DFT results

[LAK] Ti4NbN5 (space group C2/m, #12) (remark: doubtful: it includes the strain energy of another functional's geometry): energy of formation = -1.68 eV per atom
[rSCAN] SrPbTi2O6 (space group Pmm2, #25) (remark: doubtful: it includes the strain energy of another functional's geometry): energy of formation = -3.02 eV per atom
[SevenNet-l3i5 (machine-learned potential)] In2AlGaN4 (space group Pm, #6): energy of formation = -0.38 eV per atom
[PET-OMat-S (machine-learned potential)] ZrTiS4 (space group P-4m2): energy of formation = -1.12 eV per atom
[PBE] Nb4MnAs (space group P4/mcc, #124): energy of formation = -0.19 eV per atom
[revPBE] Ba2LaTaO6 (space group C2/m, #12) (remark: doubtful: it includes the strain energy of another functional's geometry): energy of formation = -2.94 eV per atom
[LDA] ScInN2 (space group P4/mmm): energy of formation = -1.11 eV per atom
[PET-OMAD-S+D3(BJ) (machine-learned potential)] AgAlCl2Br2 (space group Cm, #8): energy of formation = -1.11 eV per atom
[vdW-DF] Li2H2SbCl (space group Pm, #6) (remark: doubtful: it includes the strain energy of another functional's geometry): energy of formation = -0.65 eV per atom
[r2SCAN] monoclinic hafnium dioxide (space group P21/c, #14) (remark: doubtful: it includes the strain energy of another functional's geometry): energy of formation = -3.80 eV per atom [observed: formation enthalpy -1144.7 kJ/mol, or -3.9547 eV/atom (monoclinic, 298 K)]
[PBE+U] Eu3Rh9Pb3Ge2 (space group P-62m): energy of formation = -0.36 eV per atom
[SevenNet-0 (machine-learned potential)] Pb3Zr2Se7 (space group I4/mmm, #139): energy of formation = -0.77 eV per atom
[SevenNet-0 (machine-learned potential)] Pb2HgSeTe2 (space group P3m1, #156): energy of formation = -0.32 eV per atom
[PBEsol] InGaS3 (space group R3c, #161): energy of formation = -0.57 eV per atom
[PET-OMAD-S (machine-learned potential)] PbHgSeTe (space group P3m1): energy of formation = -0.15 eV per atom
[PBE] MgScTe2I (space group I-4m2, #119): energy of formation = -0.93 eV per atom